First-principles data

1. SiO2/Si(001) (model 2), Si atom (bonded to 1 O at 1.66 Å and 3 Si at 2.34 to 2.46 Å; 2.9 Å from the defect's centre; 2.0 Å into the Si from the interface) at interstitial H (charge 0; spin moment 1 μB; 0.1 Å into the Si from the interface) in a stack: HSE06 ΔSCF (remark: atoms' shifts narrowly missed their lab check; one small model of the interface; the mean of any spin-split line; the frozen core made Si's shifts 12% too large in test molecules) Si 2p chemical shift relative to the same atom in the absence of the defect -0.02 eV